## wurtzite ZnO(0001) with a bridging hydroxyl coverage of 5.6 OH/nm², reaction OH* + H2O2 → OOH* + H2O (surface group's replacement), periodic surface cell, 1.08 nm²
rev-vdW-DF2//r2SCAN+rVV10 results
remark: not checked against measurements; no saddle was found; the barrier from the intact adsorbed state is unknown; the polar slab has an unscreened field; the product isn't quite the equation's
overall barrier (largest rise from any state to a later one, desorption included): 0.85 eV

## MgF2(110), ligand transfer F* + GeCl4 → Cl* + GeFCl3, which hands Cl to a top Mg atom (originally bonded to 5 F), 1.58 nm² cell
ωB97M-V//r2SCAN+rVV10 results
remark: r2SCAN+rVV10 missed its lab check on barriers; the ligand ends on another atom; the products lie above the transition state; the saddle covers only part of the step
overall barrier (largest rise from any state to a later one, desorption included): 1.16 eV